Simulation summary

Crystal, Case, Method, Remark, BE(Hf 4f7/2) relative to E_vac of the surface prior to adsorption (single-line experimental calibration) [eV]
aminated monoclinic HfO2(001) with 3.8 × 10¹⁴ cm⁻² bridging NH2 and 3.8 × 10¹⁴ cm⁻² bridging OH, "surface Hf atom (bonded to 5 O and N, and to O of the adsorbate; 1.2 Å below the adsorbate-free surface's top heavy atom) beside intact adsorbed acetylacetone (enol), coverage 0.95 per nm²", PBEsol ΔSCF on r2SCAN+rVV10 geometries, "its lab check passed, but had no case like this; the surface is metastable, as it has a lower form; its calibration, in a metal, may not carry over; at best metastable, as a reacted form is lower; less sure for a transition metal in a compound", 20.38